optB88-vdW//r²SCAN+rVV10 predicts that MoO2Cl2 adsorbed on a full inhibitor layer of ethanol (bound by EtOH + OH* → C2H5O* + H2O; 3.4 per nm²) on amorphous MoO₃ with 4.1 × 10¹⁴ OH/cm² (model of Mo native oxide) (1.46 nm² cell) (remark: not checked against measurements; one patch of a glass that a learned potential made) has a molecular adsorption energy (negative if bound) of -0.86 eV. rev-vdW-DF2//r²SCAN+rVV10 gives HfCl4 adsorbed on a full inhibitor layer of (dimethylamino)trimethylsilane (bound by SiMe3(NMe2) → SiC5H14N* + ½ H2; 2.0 per nm²), less one molecule per cell, on bare W₂N(001) isostructural with tetragonal β-Mo₂N (1.46 nm² cell) (remark: not checked against measurements; its electronic state is in doubt; the slab has a lower form) a molecular adsorption energy (negative if bound) of -3.12 eV. r²SCAN+rVV10 predicts that bis(cyclopentadienyl)nickel adsorbed on a full inhibitor layer of aniline (bound by aniline → C6H6N* + ½ H2; 5.4 per nm²) on bare Cu(111) (1.48 nm² cell) (remark: not checked against measurements) has a molecular adsorption energy (negative if bound) of -0.41 eV. optB88-vdW//r²SCAN+rVV10 predicts that WF6 adsorbed on a full inhibitor layer of butanethiol (bound by BuSH → C4H9S* + ½ H2; 6.1 per nm²), less one molecule per cell, on bare tungsten(110) (1.48 nm² cell) (remark: not checked against measurements; the inhibitors move aside, over an unknown barrier; the reference layer relaxed to a lower form) has a molecular adsorption energy (negative if bound) of -1.75 eV. r²SCAN+rVV10 predicts that (ethylcyclopentadienyl)(pyrrolyl)ruthenium adsorbed on a full inhibitor layer of aniline (bound by aniline → C6H6N* + ½ H2; 4.5 per nm²), less one molecule per cell, on pristine (100) surface of TiN (1.78 nm² cell) (remark: not checked against measurements) has a molecular adsorption energy (negative if bound) of -0.62 eV. rev-vdW-DF2//r²SCAN+rVV10 gives tetrakis(tert-butoxo)hafnium adsorbed on a full inhibitor layer of ethanol (bound by EtOH + OH* → C2H5O* + H2O; 5.9 per nm²), less one molecule per cell, on a-HfO₂ slab with 6.7 surface OH per nm² (1.19 nm² cell) (remark: not checked against measurements; crowded by its periodic images; one patch of a glass that a learned potential made) a molecular adsorption energy (negative if bound) of -0.95 eV. r²SCAN+rVV10 gives bis(ethylcyclopentadienyl)ruthenium adsorbed on a full inhibitor layer of phenylphosphonic acid (bound by PhPO3H2 → PC6H6O3* + ½ H2; 1.9 per nm²) on bare ruthenium(0001) (1.57 nm² cell) (remark: not checked against measurements) a molecular adsorption energy (negative if bound) of -1.25 eV. ωB97M-V//r²SCAN+rVV10 gives (cyclopentadienyl)tris(dimethylamido)hafnium adsorbed on α-cristobalite SiO2(101) with 4.9 Cl per nm² (1.63 nm² cell) (remark: not checked against measurements) a molecular adsorption energy (negative if bound) of -0.73 eV. rev-vdW-DF2//r²SCAN+rVV10 predicts that MoO2Cl2 adsorbed on a full inhibitor layer of benzoic acid (bound by PhCOOH → C7H5O2* + ½ H2; 2.0 per nm²), less one molecule per cell, on bare molybdenum(110) (1.54 nm² cell) (remark: not checked against measurements) has a molecular adsorption energy (negative if bound) of -5.09 eV. HSE06-D3(BJ)//r²SCAN+rVV10 predicts that H2 adsorbed on amorphous WO3 with 4.1 OH per nm² (a model of tungsten's native oxide), carrying the product of O-H* + Ru(dmbd)(CO)3 → O-Ru(CO)3(dmbd·H)* (1.46 nm² cell) (remark: not checked against measurements; one patch of a glass that a learned potential made) has a molecular adsorption energy (negative if bound) of -0.15 eV. r²SCAN+rVV10 predicts that H2 adsorbed on a full inhibitor layer of acetic acid (bound by AcOH → C2H3O2* + ½ H2; 6.8 per nm²) on bare Co(0001) (1.47 nm² cell) (remark: this method missed its lab check on layers' densities and losses; includes a rearrangement of the surface) has a molecular adsorption energy (negative if bound) of -0.02 eV. RPBE//r²SCAN+rVV10 gives H2 adsorbed on disordered RuO2 layer on Ru(0001), with 3.8 OH per nm² (a model of ruthenium's native oxide), carrying the product of O-H* + MoOF4 → O-MoOF3* + HF (1.57 nm² cell) (remark: not checked against measurements; its electronic state is in doubt; one patch of a glass that a learned potential made) a molecular adsorption energy (negative if bound) of 0.12 eV. r²SCAN+rVV10 gives HfCl4 adsorbed on a full inhibitor layer of butanethiol (bound by BuSH → C4H9S* + ½ H2; 7.0 per nm²), less one molecule per cell, on bare rhodium(111) (0.99 nm² cell) (remark: not checked against measurements; r2SCAN+rVV10's magnetism here may be an artefact; the reference layer relaxed to a lower form) a molecular adsorption energy (negative if bound) of -0.38 eV. optB88-vdW//r²SCAN+rVV10 gives bis(cyclopentadienyl)nickel adsorbed on Si(100)-(2×1) with H-Si-Si-H surface dimers (one H per dimer atom) (1.18 nm² cell) (remark: not checked against measurements) a molecular adsorption energy (negative if bound) of -0.65 eV. r²SCAN+rVV10 gives Mo(CO)6 adsorbed on hydroxylated h-La₂O₃(0001) with 10.0 OH nm⁻² (1.20 nm² cell) (remark: not checked against measurements; a lower, reacted state exists; the slab has a lower form; the surface has many forms, and lower ones may exist) a molecular adsorption energy (negative if bound) of -0.55 eV. rev-vdW-DF2//r²SCAN+rVV10 predicts that tricarbonyl(trimethylenemethane)ruthenium adsorbed on β-Si₃N₄(0001) slab with surface densities of 6.0 nm⁻² for Cl and 6.0 nm⁻² for NH (1.50 nm² cell) (remark: not checked against measurements) has a molecular adsorption energy (negative if bound) of -0.32 eV. rev-vdW-DF2//r²SCAN+rVV10 predicts that MoO2Cl2 adsorbed on a full inhibitor layer of butanethiol (bound by BuSH + OH* → C4H9S* + H2O; 5.5 per nm²) on hydroxylated wurtzite ZnO(0001), with 5.6 bridging OH per nm² (1.44 nm² cell) (remark: not checked against measurements; the polar slab has an unscreened field) has a molecular adsorption energy (negative if bound) of -0.24 eV. r²SCAN+rVV10 predicts that HfCl4 adsorbed on a full inhibitor layer of (dimethylamino)trimethylsilane (bound by SiMe3(NMe2) → SiC5H14N* + H*; 2.7 per nm²) on bare CoSi2(111), ending in a Si-Co-Si trilayer (1.10 nm² cell) (remark: not checked against measurements) has a molecular adsorption energy (negative if bound) of -0.36 eV. HSE06-D3(BJ)//r²SCAN+rVV10 gives MoCl5 adsorbed on Si0.5Ge0.5(100)-(2×1), with one H on each dimer atom (1.22 nm² cell) (remark: not checked against measurements; one random arrangement of the alloy) a molecular adsorption energy (negative if bound) of -1.08 eV. optB88-vdW//r²SCAN+rVV10 gives H2 adsorbed on a full inhibitor layer of acetylacetone (enol) (bound by Hacac → C5H7O2* + H*; 2.6 per nm²) on clean C54-TiSi₂(001) (1.57 nm² cell) (remark: r2SCAN+rVV10 missed its lab check on layers' densities and losses; the slab has a lower form) a molecular adsorption energy (negative if bound) of -0.09 eV. rev-vdW-DF2//r²SCAN+rVV10 predicts that tricarbonyl(trimethylenemethane)ruthenium adsorbed on a full inhibitor layer of butanethiol (bound by BuSH + OH* → C4H9S* + H2O; 5.7 per nm²) on wurtzite CoO(0001) with 5.7 bridging OH per nm² (a model of cobalt's native oxide) (1.40 nm² cell) (remark: not checked against measurements; this method nearly closes the oxide's gap) has a molecular adsorption energy (negative if bound) of -0.32 eV. r²SCAN+rVV10 predicts that MoO2Cl2 adsorbed on a full inhibitor layer of butylphosphonic acid (bound by BuPO3H2 → PC4H10O3* + ½ H2; 4.8 per nm²) on bare platinum(111) (1.67 nm² cell) (remark: not checked against measurements) has a molecular adsorption energy (negative if bound) of -0.78 eV. optB88-vdW//r²SCAN+rVV10 gives H2 adsorbed on amorphous TiO2 with 4.1 OH per nm², carrying the product of O-H* + Ru(acac)3 → O-Ru(acac)2* + Hacac (1.46 nm² cell) (remark: not checked against measurements; one patch of a glass that a learned potential made; the precursor's own reaction is doubtful) a molecular adsorption energy (negative if bound) of -0.13 eV. HSE06-D3(BJ)//r²SCAN+rVV10 predicts that H2 adsorbed on hydroxylated monoclinic ZrO2(-111), with 4.5 bridging OH per nm², carrying the product of O-H* + Mo(NMe2)4 → O-Mo(NMe2)3* + HNMe2 (1.33 nm² cell) (remark: not checked against measurements; a bond of the adsorbed molecule is much longer than in the gas; includes a rearrangement of the surface; the precursor's own reaction is doubtful) has a molecular adsorption energy (negative if bound) of -0.03 eV.